{"compound": "MoNi", "space_group": "P4/mmm", "system": "(101) surface, 10.7 Å film", "method": "vdW-DF-cx", "remark": "doubtful: it includes the strain energy of another functional's geometry", "E_surf [J/m2]": 2.86}
{"compound": "(11-20)-oriented Al2CTe surface", "space_group": "R3m", "system": "3.6 Å slab", "method": "PBEsol", "⟨dNN⟩ [Å]": 2.062, "film thickness measured between the outermost atomic centers [Å]": 2.692, "min. internuclear distance [Å]": 1.868}
{"compound": "K5AuPAs", "space_group": "P63mc", "system": "neutral missing As atom (v_As), 32-site supercell, all Δμ = 0 relative to the elemental phases", "method": "LDA", "E_form [eV]": 2.63}
{"compound": "aluminium tantalate", "space_group": "I41md", "system": "Zn replacing Al (Zn_Al), site fraction 1/6", "method": "PBE", "substitutional energy [eV]": 5.66}
{"compound": "Al5P3Sb2", "space_group": "R3m", "system": "neutral missing Sb atom (v_Sb) (site 1 of 2), 40-site supercell, all Δμ = 0 relative to the elemental phases", "method": "WC", "remark": "doubtful: it includes the strain energy of another functional's geometry", "E_form [eV]": 2.83}
{"compound": "W2V2S5Te3", "space_group": "Cm", "method": "r²SCAN+D3(BJ)", "formation energy per atom [eV per atom]": -0.70}
{"compound": "Fe4Co3Pd", "space_group": "Im-3m", "system": "neutral missing Fe atom (v_Fe), cell size N_atoms = 32", "method": "PBEsol", "average nearest-neighbor outward relaxation at the defect site [Å]": -0.062, "displacement d_max of the most displaced host atom [Å]": 0.317}
{"compound": "Hf2ZrSnO8", "space_group": "Pmmm", "system": "neutral O vacancy (next to 3 Hf), 24-atom cell, from the pure elements", "method": "vdW-DF", "remark": "doubtful: it includes the strain energy of another functional's geometry", "E_form [eV]": 7.15}
{"compound": "CaCdZnSb2", "space_group": "P3m1", "method": "PET-MAD-S 1.6 (machine-learned potential)", "C44 [GPa]": 15.00}
{"compound": "Sb2STe2", "space_group": "R3m", "system": "Cl replacing S (Cl_S), site fraction 1/7", "method": "optB88-vdW", "substitutional energy [eV]": -0.61}
{"compound": "ScAlN2", "space_group": "Pmn21", "method": "PBE", "theoretical density [g cm⁻³]": 3.394, "⟨dNN⟩ [Å]": 1.952, "cell length a [Å]": 3.340, "unit-cell edge length b [Å]": 5.992, "length of lattice vector c [Å]": 4.887, "mean Sc–neighbor distance (4 nearest neighbors) [Å]": 2.114}
{"compound": "Co2NiSi6", "space_group": "P-3m1", "method": "PBEsol", "formation energy per atom [eV per atom]": -0.55}
{"compound": "Sn3SiO8", "space_group": "Immm", "method": "LDA", "cell length a [Å]": 6.138, "unit-cell edge length b [Å]": 6.515, "length of lattice vector c [Å]": 6.499, "theoretical density [g cm⁻³]": 6.545, "⟨dNN⟩ [Å]": 1.891, "mean Si–neighbor distance (6 nearest neighbors) [Å]": 1.831}
{"compound": "HfTiS4", "space_group": "Pc", "method": "PET-OMat-S (machine-learned potential)", "Hill shear modulus [GPa]": 40.65, "VRH Young's modulus [GPa]": 106.7, "Poisson's ratio (Voigt–Reuss–Hill average)": 0.312, "longitudinal acoustic velocity (polycrystalline average) [km/s]": 5.329, "transverse wave speed cT in a polycrystalline solid [km/s]": 2.786, "Debye temperature from elastic wave velocities [K]": 349.4}
{"compound": "LiInAsCl", "space_group": "R3m", "system": "(11-20) surface, 4.2 Å film", "method": "HSE06@PBE", "CBM depth below vacuum [eV]": 2.95}
{"compound": "GaAsP2", "space_group": "Cm", "method": "PBE+D3(BJ)", "cell length a [Å]": 13.88, "unit-cell edge length b [Å]": 3.734, "length of lattice vector c [Å]": 8.847, "theoretical density [g cm⁻³]": 4.507, "⟨dNN⟩ [Å]": 2.359, "lattice angle β of the conventional cell [deg]": 95.21}